Simulation summary

Task: estimate the r2SCAN+rVV10 result for CsCl-type NdZn (110) on cubic CdF2 (110) (remark: this method failed a lab check: work of separation).
Answer: work of separation 2.27 J/m²